tetragonal Ru1 Sc1 Zn5 in P4/mmm ((001) in-plane biaxial strain of -1.2%) was studied in r2SCAN+D3(BJ)-ATM, where its volume equals 16 Å³ per atom.
rhombohedral Ag1 In2 Zn1 in R-3m was studied in r2SCAN+D4, where its volume equals 20 Å³ per atom.
rhombohedral Co1 Ni3 Ta1 Zr1 in R3m was studied in r²SCAN, where its volume equals 13 Å³ per atom.
Within GGA-PBEsol, MgHfRh4Zn2 in P4/mmm (P4/mmm order with 33% unlike pairs) is found to have a volume of 14 Å³ per atom.
CrAg3 in I4/mmm was studied in mBEEF, where its volume equals 17 Å³ per atom.
monoclinic ordered Hf0.5Zr0.5SnO4 in Pm was studied in GGA-PBEsol, where its volume equals 12 Å³ per atom.
Within rev-vdW-DF2, rhombohedral Hf1 Se6 Sn2 in R-3 ((0001) in-plane biaxial strain of +2%) is found to have a volume of 26 Å³ per atom.
Within r2SCAN+D3(BJ), trigonal Hf1 Nb1 S6 Sn1 in P-31c is found to have a volume of 22 Å³ per atom.
tetragonal As1 La1 Sb1 Zn2 in P4/nmm was studied in r²SCAN, where its volume equals 23 Å³ per atom.
Within GFN1-xTB (tight binding), cubic Ga1 Nb15 in Pm-3m is found to have a volume of 18 Å³ per atom.
rhombohedral ordered Ga0.25Al0.75P0.75As0.25 in R3m was studied in TPSS, where its volume equals 21 Å³ per atom.
Within r2SCAN+SOC, cubic Cu1 Ir1 Sc2 in Fm-3m is found to have a volume of 17 Å³ per atom.